Calculated properties

We ran ωB97X-D3(BJ) on the product complex of the gas-phase protonolysis RhF6 + HN(CH3)2 → Rh(N(CH3)2)F5 + HF (S = 3/2) and found that its r_Rh–F (bond cleaved in the reaction) is 3.58 Å, its Mayer bond order (MBO) of the Rh–F bond cleaved during the reaction is 0.00, its r_H–N (bond cleaved in the reaction) is 2.74 Å, its Mayer bond order (MBO) of the H–N bond cleaved during the reaction is 0.00, its r(Rh–N) for the bond made in the reaction is 2.02 Å and its Mayer bond order of the new Rh–N bond made by the reaction is 0.61.

We ran r²SCAN on an O atom (bonded to 3 Ga; 2.89 Å from the defect) at an O vacancy holding one H (charge -1; as H on metal; the missing O was bonded to 2 In and 1 Ga; nearest metals In at 1.9 Å, In at 2.1 Å, Ga at 2.4 Å, Ga at 3.3 Å and Ga at 3.4 Å) in amorphous oxide with a metal composition of In:Ga:Zn = 3:2:1 (remark: not checked against measurements; a learned potential made the glass; it may ionize in a larger cell; metals trap two of the electrons, and in HSE06 such forms are almost never as stable as charge +1; without the cell's charged background, about 0.2 eV higher per unit of positive charge; with the core hole its sign may differ) and found that its initial-state O 1s core-level shift (CLS) from the mean O binding energy in the defect-free film is 0.04 eV and its defect-induced initial-state shift in the O 1s binding energy of the same atom is -0.28 eV.

We ran ωB97M-V/SMD//B3LYP-D4 on H3PO4-mediated Hf–O bond scission in the HfO2 model cluster HfF3-OHf(OH)3 in water (extra explicit waters: 3, etchant: 1 M, path: new group binds to the metal first) (remark: this method missed its lab check; the change with temperature is unreliable; the metal has fewer neighbors than in many solids, so may react far more easily than its film; the metal may hold too few waters; ωB97M-V's barriers on metals are below measured ones; forms with a further bridge, which can be much lower, were left out) and found that its largest free energy barrier at 80 °C measured from the reactants or any preceding minimum is 53.4 kJ/mol, its log10 of the Eyring rate constant per bond (s⁻¹) at 80 °C and 1 M etchant is 5.0, its largest free energy barrier at 160 °C measured from the reactants or any preceding minimum is 53.8 kJ/mol and its log10 of the Eyring rate constant per bond (s⁻¹) at 160 °C and 1 M etchant is 6.5.

We ran rev-vdW-DF2 on the band of the O-H stretch of weakly hydrogen-bonded OH bonded to Si (the higher in wavenumber of 2 such; 2 modes per cell) at the reacting site before the step O-H* + SiMe3(OMe) → O-SiMe2(OMe)* + CH4 on (101)-oriented alpha-cristobalite SiO2 with 4.9 Q3 Si-OH surface sites per nm² (slab model with a cell area of 1.6 nm²) and found that its average interatomic distance in the bonds that stretch is 0.976 Å.

When a Si atom (bonded to 4 O at 1.60 to 1.63 Å; 2.9 Å from the defect's centre; 4.3 Å into the amorphous SiO2 from the interface) at an O vacancy (charge +2; 1.9 Å into the amorphous SiO2 from the interface) in a stack of amorphous SiO2 with an orthorhombic Hf0.5Zr0.5O2(100) overlayer is calculated with PBEsol ΔSCF on HSE06 geometries (remark: atoms' shifts narrowly missed their lab check; one small model of the interface; the alloy is an ordered stand-in; includes a wider rearrangement of the stack; atoms move off their sites; the defect has rebonded away from its first site; the frozen core made Si's shifts 12% too large in test molecules), the Si 2p chemical shift relative to the same atom in the absence of the defect is 0.52 eV, the initial-state Si 2p binding energy shift relative to the same atom in the defect-free structure is 0.46 eV and the final-state (screening) contribution to the Si 2p binding energy shift relative to the same atom in the defect-free structure is 0.06 eV.

When a hydroxyl's O at interstitial H (charge +1) in amorphous Ga-Zn oxide (Ga:Zn = 2:1) is calculated with LAK with a full core hole on r2SCAN geometries (remark: such values missed their lab check; a learned potential made the glass; some sites include a lasting rearrangement of the glass), the normalized first moment of the O K-edge XAS (528 to 548 eV, 1 eV broadening, aligned to the measured ZnO peak), averaged across the 10 sites with bonds to 1 Ga and 1 Zn is 539.68 eV, the normalized first moment of the O K-edge XAS (528 to 548 eV, 1 eV broadening, aligned to the measured ZnO peak), averaged across the 8 sites with bonds to 1 Ga and 2 Zn is 539.42 eV, the ΔE_onset at the O K absorption edge (same atom, with defect minus without), mean over 32 sites is 1.76 eV, the O K-edge absorption onset shift relative to the same atom without the defect, minimum over 32 sites is 0.92 eV, the defect-induced shift of the O K-edge XAS onset for the same atom (highest of 32 sites) is 2.58 eV and the O K-edge NEXAFS onset shift scatter (1σ, N = 32 sites) is 0.44 eV.

When a substrate-free film of 6 cation layers cut parallel to (0001) from a wurtzite-type AlN crystal (P63mc) (2×2 cell, with 1 × (F⁻ added on the positive face and H⁺ added on the negative face) per 33 Å² cell, faces named by its polarization as cut) is calculated with r2SCAN+rVV10 (remark: not checked against measurements; the film left that phase as it relaxed, and what it became depends on the search; sensitive to the arrangement of H; the k-mesh can miss a band edge), the ionization energy I at the face with positive polarization charge is 7.76 eV, the ionisation energy at the polarisation's negative face is 3.94 eV, the EA of the positively polarized surface is 5.14 eV, the depth of the conduction band minimum below the vacuum level of the negative polar face is 1.32 eV and the theoretical band-gap energy (counting any surface states) is 2.62 eV.

When a surface Ti atom (bonded to 8 Si, and to O of the adsorbate; 0.2 Å above the adsorbate-free surface's top heavy atom) beside intact adsorbed MoOCl4 on bare (001) surface of C54-TiSi2 (areal coverage of 0.64 per square nanometer) is calculated with PBEsol ΔSCF on r2SCAN+rVV10 geometries (remark: its lab check passed, but had no case like this; the thin slab distorts; the surface is metastable, as it has a lower form; partly dissociated, with a bond stretched by over 18%; its calibration, in a metal, may not carry over; at best metastable, as a reacted form is lower), the EB(Ti 2p3/2) (EF = 0, calibrated to one experimental line) is 454.13 eV.

We ran r2SCAN+rVV10 on a neutral O atom on P's site in clean GaP(110) (1.25 nm² cell) (remark: this method missed its lab check) and found that its ΔE_seg(L6→L1, the top layer), negative for favourable segregation is -1.20 eV and its E(layer 2) − E(layer 6) is -0.35 eV.

When the band of the O-H stretch of OH bonded to three La (2 modes per cell) at the reacting site before the step O-H* + SiMe3(NMe2) → O-SiMe3* + HNMe2 on hydroxylated (0001) surface of hexagonal La2O3 with 10.0 OH groups per square nanometer (slab model with a cell area of 1.2 nm²) is calculated with rev-vdW-DF2 (remark: such values missed their lab check in r2SCAN+rVV10; one of several forms of this termination), the harmonic freq. (intensity-weighted avg.) is 3685 cm⁻¹.

When Ge on Al's site next to N on O's site in alpha-Al2O3 (space group R-3c) (charge -1, spin 1/2, about C1 symmetry, nucleus: N with 1 Ge at 1.79 Å and 3 Al at 1.84 to 1.93 Å, part of the defect, 1.79 Å from the atom with the most spin) is calculated with HSE (remark: this charge is never the stable one), the site-projected net spin of p character (PAW sphere) is 0.069 electrons.

We ran LAK on r2SCAN geometries on an In atom (bonded to 5 O; 3.33 Å from the defect) at interstitial H (charge +1; as a hydroxyl; nearest metals In at 2.5 Å, In at 2.6 Å, Ga at 2.6 Å, In at 3.0 Å and In at 3.3 Å) in indium gallium oxide (amorphous, 2 In per 1 Ga) (remark: such values missed their lab check, which had only other elements; a learned potential made the glass) and found that its ¹¹⁵In NQCC (C_Q) is -209 MHz.

We ran r2SCAN ΔSCF on HSE06+D3(BJ) geometries on a Hf atom (bonded to 6 O at 2.06 to 2.36 Å; 2.1 Å from the defect's centre; 5.4 Å into the amorphous HfO2 from the interface) at an O vacancy (charge 0; 6.2 Å into the amorphous HfO2 from the interface) in a stack of amorphous HfO2 on single-layer WS2 (remark: atoms' shifts narrowly missed their lab check; one small model of the interface; the frozen core made Hf's shifts 21% too large in test molecules) and found that its Hf 4f core-level shift with respect to the mean binding energy in the interior of a-HfO2 without the defect is -0.50 eV.

We ran rev-vdW-DF2 on the band of the N-H stretch of NH bonded to two Si (2 modes per cell) at the reacting site after the step N-H* + HfCl4 → N-HfCl3* + HCl on NH2/NH-terminated β-Si3N4(10-10) (4.5 NH2 nm⁻², 4.5 NH nm⁻²) (slab model with a cell area of 1.3 nm²) (remark: such values missed their lab check in r2SCAN+rVV10; the product may have lower forms) and found that its harmonic freq. (intensity-weighted avg.) is 3461 cm⁻¹.

We ran PBEsol on HSE06 geometries on an O vacancy (charge 0; 5.9 Å into the monoclinic HfO2 from the interface; nearest its centre are Hf at 2.0 Å, Hf at 2.0 Å and Hf at 2.1 Å) in a stack of monoclinic HfO2(001) slab supported on non-crystalline SiO2 (remark: atoms' shifts narrowly missed their lab check; one small model of the interface) and found that its initial-state contribution to the defect-induced O 1s binding-energy shift of an atom 3.7 Å from the defect's center is -0.01 eV.

We ran r2SCAN ΔSCF on the O atom (of those within 4 Å) whose 1s level changes most at an O vacancy (charge +2) in reduced-density amorphous InGaZnO4 (ρ = 5.24 g cm⁻³) (remark: not checked against measurements; a learned potential made the glass; some sites aren't minima in HSE06; most sites include a lasting rearrangement of the glass) and found that its 1σ spread of the O 1s core-level binding-energy shift over 35 sites is 0.54 eV.